First-principles data

Crystal, System, Method, Remark, "Common logarithm of the forward reaction rate coefficient (per second, from the adsorbed state) at 250 °C"
"disordered RuO₂/Ru(0001) with 3.8 OH nm⁻², a stand-in for ruthenium's native oxide", "reaction Mo(NtBu)2(NMe2)2 → C12H29MoN4* + H* (by C-H scission; Mo(NtBu)2(NMe2)2 = bis(tert-butylimido)bis(dimethylamido)molybdenum), at a gas pressure of 10 Pa, in a 1.57 nm² simulation cell", transition-state theory on optB88-vdW//r2SCAN+rVV10, r2SCAN+rVV10 missed its lab check on sticking probabilities; includes a change of the surface's moments; its electronic state is in doubt; one patch of a glass that a learned potential made; with estimated vibrations, 2.8